DFT results

formula  symmetry  functional  result
Ca2NiRh4B4  Fmmm  DFT (r2SCAN)  per-atom electron population of the occupied Ni(3d) states 8.8; occupied Ni 3d band center relative to the Fermi level -2.53 eV; per-atom electron population of the occupied Rh(4d) states 8.3; occupied Rh 4d band center relative to the Fermi level -3.43 eV; per-atom electron population of the occupied B(2p) states 2.5; occupied B 2p band center relative to the Fermi level -3.94 eV
ZrCo2Cu  P4/mmm  DFT (r2SCAN)  per-atom electron population of the occupied Zr(4d) states 3.3; occupied Zr 4d band center relative to the Fermi level -3.07 eV; per-atom electron population of the occupied Co(3d) states 7.9; occupied Co 3d band center relative to the Fermi level -1.92 eV; per-atom electron population of the occupied Cu(3d) states 9.6; occupied Cu 3d band center relative to the Fermi level -3.72 eV
Fe5Co6Ge  Immm  DFT (r2SCAN)  ρλ along the worst axis 18.8 ×10⁻¹⁶ Ω m²; current spin polarization 85 %
Ca6Mg5Ga  Immm  DFT (r2SCAN)  formation energy per atom -0.1 eV/atom